{"compound": "IrCo2NiSi8", "space_group": "R3m", "method": "SevenNet-l3i5 (machine-learned potential)", "elastic stiffness c44 [GPa]": 27.47, "Poisson's ratio νH in the Hill approximation": 0.428, "longitudinal wave velocity of the polycrystalline aggregate [km/s]": 5.687, "transverse acoustic velocity vT in polycrystalline form [km/s]": 2.023, "Debye temperature from elastic wave velocities [K]": 287.0}
{"compound": "CSi7", "space_group": "#156", "system": "+1.6% strain along the [11-20] axis, no transverse cell relaxation", "method": "DFT-PBE", "DOS(EF) [states/eV per atom]": 0.080, "energy relative to the unstrained structure [meV atom⁻¹]": 2.243, "axial stress under uniaxial loading (tensile positive) [GPa]": 2.530}